DFT results

According to GFN1-xTB (tight binding), TiN (titanium nitride) (+3% uniaxial strain along [001]) has a lowest optical-branch frequency at the BZ center (negative for an imaginary mode) of 213.4 1/cm.